DFT results

formula & symmetry & theory & result \\
\hline
YLuO$_3$ & P3m1, trigonal & PBEsol & conduction-band effective mass 0.80 m0 \\
SnGeSi2O8 & Pmmm & vdW-DF-cx & calculated direct gap E$_g$,dir 1.787 eV \\